Computed values

C-type Y2O3, point defect Ni(Y), charge 0, spin 1/2, on the Y site with 6 O at a mean 2.28 Å, about Ci symmetry, nucleus: Y with 6 O at 2.20 to 2.35 Å, 4.0 Å from the atom with the most spin, mean of 2 alike / r²SCAN on HSE06 geometries (remark: hardly checked against measurements for such a metal; the isotropic part lacks core polarization) / isotropic part of the ⁸⁹Y hyperfine tensor -1.26 MHz / axial component b of the ⁸⁹Y hyperfine tensor (where A∥ = a + 2b) -0.37 MHz